DFT results

crystal	case	functional	remark	adsorption-induced change in cell dipole moment, positive with the positive end outward [e Å]	zero-point correction to the adsorption energy, ΔE_ZPE [eV]	harmonic adsorption entropy at 250 °C and 1 bar [J/(mol K)]
amorphous SiO2 with 4.1 OH per nm²	(dimethylamino)trimethylsilane adsorbed, 1.45 nm² cell	r2SCAN+rVV10	one patch of a glass that a learned potential made; the slab has a lower form	0.23	0.04	-198
adsorbate-free amorphous Al₂O₃	HfCl4 adsorbed, surface cell area 1.11 nm²	r2SCAN+rVV10	one patch of a glass that a learned potential made	-0.34	0.03	-188